First-principles data

PBE gives a 2D form of Hf3Se5S an electron affinity of 4.95 eV.

PBEsol gives a 2D form of MnPS3 (remark: not the ground state) an electron affinity of 5.27 eV.

PBEsol+U predicts that a 2D form of CdMnCl4 (ε_biax = +3.6% in plane) has an electron affinity of 4.00 eV.

optB86b-vdW predicts that a 2D form of HfZrS4 has an electron affinity of 5.37 eV.

PBEsol+D3(BJ) predicts that a sheet of SnZnO2 (remark: doubtful) has an electron affinity of 5.34 eV.

HSE06@PBE gives a 2D form of WMoS4 (in-plane uniaxial ε = +2%, ⊥ shortest lattice translation) an electron affinity of 3.89 eV.

revTPSS gives a 2D form of WMoO6 (uniaxial Δa/a_0 = +1.5% at fixed transverse dimensions, with a the shortest lattice vector) (remark: doubtful) an electron affinity of 6.85 eV.

PW91 predicts that a 2D form of InTe (ε_biax = +2% in plane) has an electron affinity of 4.36 eV.